Computed values

4-layer stack of BN in Ab Ba Ab Ba stacking, atomic planes listed from the bottom, A/B/C for anions and a/b/c for cations / optB86b-vdW (remark: not checked against measurements) / change in average atomic-site electrostatic potential from layer 1 to layer 2 (numbered from the bottom up) 23.9 mV / change in average atomic-site electrostatic potential from layer 2 to layer 3 (numbered from the bottom up) 0.0 mV / change in average atomic-site electrostatic potential from layer 3 to layer 4 (numbered from the bottom up) -23.9 mV
freestanding ZrO2 membrane with (001) faces and 2 cation layers, derived from the centrosymmetric Pbcn polymorph, indexing cell: 5.0 × 5.6 × 5.2 Å, adsorbates: none / r2SCAN+rVV10 (remark: not checked against measurements) / polymorph energy of the bulk from which the slab was cut, measured from the monoclinic (P21/c) bulk 142.5 meV per cation
dried amorphous SiO2, with strained, exposed Si and 1.4 free OH per nm², reaction O-H* + B2H6 → O-B2H5* + H2, 1.45 nm² cell, gas at 10 Pa / transition-state theory on ωB97M-V//r2SCAN+rVV10 (remark: r2SCAN+rVV10 missed its lab check on sticking probabilities; one patch of a glass that a learned potential made; other bonds change too; the slab has a lower form; with estimated vibrations) / log10 of the net rate per site in s⁻¹ at 150 °C, ignoring competing reactions -8.0 / log10 of the net rate per site in s⁻¹ at 250 °C, ignoring competing reactions -6.3 / log10 of the net rate per site in s⁻¹ at 350 °C, ignoring competing reactions -5.1 / log10 of the net rate per site in s⁻¹ at 450 °C, ignoring competing reactions -4.2
bilayer of α-In2Se3 (fourfold side up) on α-In2Se3 (fourfold side down) with its upper layer shifted 1/6 of the cell's long diagonal from AbBcA AcBbA stacking, at -1% biaxial strain, sites lettered from the bottom, anions in capitals, AbBcA BaCcB is at 1/3 / r2SCAN+rVV10 (remark: not checked against measurements; a layer's own planes slip at some shifts, so it may keep its form only by symmetry) / energy referenced to the AbBcA BaCcB stacking order 53.75 meV per unit cell / d_int (distance between the layers' facing atomic planes) 3.402 Å / ΔV (top vacuum − bottom vacuum) 7.4 mV
amorphous phase of InGaZnO4 (270 K/ps quench), O atom (bonded to 2 In and 1 Zn; to 2 In and 2 Zn without the defect; 3.18 Å from the defect) at an O vacancy (charge +2; the missing O was bonded to 2 In and 1 Zn; nearest metals Zn at 2.0 Å, In at 2.0 Å, In at 2.6 Å, Ga at 3.1 Å and Ga at 3.2 Å) / DFT-r2SCAN (remark: not checked against measurements; a learned potential made the glass; without the cell's charged background, about 0.2 eV higher per unit of positive charge; with the core hole its sign may differ) / O 1s XPS binding energy shift (initial-state approximation) referenced to the mean of all O sites in the defect-free film -0.53 eV / initial-state chemical shift of the O 1s XPS binding energy from the same atom's defect-free value -0.27 eV
Si, interstitial Ta atom, charge 0, spin 1/2, about C3v symmetry, nucleus: Si with 4 Si at 2.35 to 2.48 Å and 1 Ta at 2.73 Å, 2.73 Å from the atom with the most spin, mean of 3 alike / PBEsol on HSE06 geometries (remark: sensitive to the k-mesh; the isotropic part lacks core polarization) / isotropic ²⁹Si hyperfine parameter A_iso -4.98 MHz / A_dip(²⁹Si) (A∥ = A_iso + 2A_dip) -7.02 MHz
polar orthorhombic (Pca21) Hf0.5Zr0.5O2 with Mg on 6.25% of the cation sites and compensating vacancies on 3.12% of the O sites, (001) film at -2% biaxial strain, one quasi-random Hf15Zr15Mg2O62 cell, single domain, axis 1 the long one and 3 along the polarization as counted from fluorite / DFT (LDA) (remark: not checked against measurements) / piezoelectric strain coefficient d33,f of a clamped thin film, normal to the film plane 1.04 pm/V
reaction TaCl4(NC4H8)(g) → TaCl4(g) + NC4H8(g), ligand: pyrrolidino / PBE0-D3(BJ)//ωB97X-D3(BJ) (remark: not checked against measurements) / bond dissociation energy at 0 K 3.25 eV
clean tungsten (110) surface, reaction Hf(NMe2)4 → C8H23HfN4* + H* (by C-H scission; Hf(NMe2)4 = tetrakis(dimethylamido)hafnium) at a full inhibitor layer of 1,3-diisopropylimidazol-2-ylidene (bound by IiPr → C9H15N2* + ½ H2; 1.3 per nm²), 1.48 nm² supercell / r2SCAN+rVV10 / d_TS(C–H), reacting atoms 1.50 Å / d_TS(H–W), reacting atoms 1.84 Å / d_TS(C–W), reacting atoms 2.59 Å
self-supporting (101)-cut sheet of tetragonal anatase (I41/amd) TiO2 made up of 4 layers of cations, 2 by 1 cell, top and bottom faces each with 2 × (O removed, NH put in its place) per 39 Å² cell / r2SCAN+rVV10 (remark: the same calculation in HSE06 missed its lab check; sensitive to the arrangement of H; the k-mesh can miss a band edge) / mean bulk-based ionization potential (IP) of the top and bottom surfaces 6.45 eV
thermal ALD of Ru on Ru(0001) from Ru(dmpd)2, then O2, then CH3OH, doses: 10 Pa for 2 s then 100 Pa for 10 s then 100 Pa for 10 s, with 5 s purges, dmpd: 2,4-dimethylpentadienyl / a mean-field microkinetic model on rev-vdW-DF2 (worse than guessing on published processes) (remark: this model missed its lab check; the model has no sink for the precursor's carbon, so any that stays limits growth; no growth of Ru; that may be false, as this functional puts deposition too far uphill) / net areal density of Ru atoms added per cycle at 200 °C 0.057 atoms/nm²
gas-phase ion-pair formation e⁻ + Ru(allyl)I(CO)3 → Ru(allyl)I(CO)2⁻ + CO⁺ + e⁻ / ωB97M-V//ωB97X-D3(BJ) (remark: not checked against measurements) / thermodynamic energy threshold E_thr at 0 K 13.49 eV
one H atom replacing O in the W(001)/o-Hf0.5Zr0.5O2/W(001) structure, site coordinated to 2 Hf and 1 W, 1.9 Å from the electrode's surface plane at interface 1, 7.5×10¹³ cm⁻² / DFT-PBEsol (remark: one site in one model) / number of electrons donated to the metal gate by the defect, Bader partitioning 0.32 / Q_Bader(H) -0.60 e
gas-phase protolysis Ru(EtCp)(dmpd) + HCOOH → Ru(EtCp)(HCOO) + Hdmpd, Hdmpd: 2,4-dimethyl-1,3-pentadiene, dmpd: 2,4-dimethylpentadienyl / PBE0-D3(BJ)//ωB97X-D3(BJ) (remark: the same calculation in ωB97M-V missed its lab check on activation energies; the saddle lies below the separated products; part of the path wasn't followed, so the barrier may be higher) / H(TS) − H(separated reactants) at 298 K on the singlet (S = 0) surface 61.0 kJ mol⁻¹
MoCl4 adsorbed on Mo(110) precovered with 14.3 Zn per nm², 1.12 nm² cell / RPBE//rev-vdW-DF2 (remark: the same calculation in rev-vdW-DF2 missed its lab check on clean surfaces) / ΔE_ads (negative for stable adsorption) -0.58 eV
near-interface As dangling bond backed by Al, Ga and In (one each) in an Al2O3 on As-terminated In0.5Ga0.5As(001) stack, 1.1 Å into the In0.5Ga0.5As from interface 1, the upper As-terminated (001) face of In0.5Ga0.5As against Al2O3, total charge -1, reaction: As-H + H in a bond of the channel → bare As + H2 / DFT-HSE06 (remark: one path at one site in one model; the bonds that change differ from those named; the H2 is bound to the site; the end is hardly a minimum; not checked against measurements) / energy of the final state relative to the neutral dangling bond alone, H2 in the gas and an electron at the conduction edge of In0.5Ga0.5As 0.58 eV